ωB97M-V/SMD//B3LYP-D4 predicts that the first intermediate in the aqueous cleavage of the Si-P bond of SiH2(OH)-PH2 (a cluster model of phosphorus-doped silicon) by OH⁻ (3 further explicit waters, etchant at 1 mol/L, associative path; at this point: adduct) has a Wiberg index of the scissile Si–P bond to the leaving group of 0.68, a q$_{IAO}$(central Si) of 1.13 e and an IAO atomic charge on the departing P atom of -0.39 e.
ωB97M-V/SMD//B3LYP-D4 gives the second transition state in the aqueous cleavage of the Si-P bond of SiH2(OH)-PH2 (a cluster model of phosphorus-doped silicon) by HF (3 further explicit waters, etchant at 1 mol/L, associative path; at this point: Si-P breaks and H transfer) a Wiberg index of the scissile Si–P bond to the leaving group of 0.60, a q$_{IAO}$(central Si) of 1.22 e and an IAO atomic charge on the departing P atom of -0.15 e.
ωB97M-V/SMD//B3LYP-D4 gives the second transition state in the aqueous oxidation of the Si-P bond of SiH2(OH)-PH2 (a cluster model of phosphorus-doped silicon) by HO2⁻ (3 further explicit waters, etchant at 1 mol/L, multistep oxidation; at this point: P-O forms, Si-P breaks, O-O breaks and H transfer) a Wiberg index of the scissile Si–P bond to the leaving group of 0.57, a q$_{IAO}$(central Si) of 1.15 e and an IAO atomic charge on the departing P atom of -0.27 e.
ωB97M-V/SMD//B3LYP-D4 gives the intermediate in the aqueous cleavage of the Si-P bond of SiH2(OH)-PH2 (a cluster model of phosphorus-doped silicon) by HF (3 further explicit waters, etchant at 1 mol/L, associative path; at this point: adduct) a Wiberg index of the scissile Si–P bond to the leaving group of 0.89, a q$_{IAO}$(central Si) of 1.09 e, an IAO atomic charge on the departing P atom of -0.21 e and a bond order (Wiberg) of the new Si–F linkage of 0.37.